AlPt7 (Fm-3m), using the Ir7Al cell parameters
functional: r2SCAN+rVV10
remark: doubtful
D(E) averaged from about 0.2 eV below to about 0.2 eV above E_F: 0.939 states/eV per atom

TeSe2 (C2)
functional: SevenNet-l3i5+D3(BJ) (machine-learned potential)
remark: doubtful: it relaxed to a cell whose proportions differ from the given one's by over 8%
frequency of the lowest Γ-point optical mode (negative values denote imaginary frequencies): 56.73 cm-1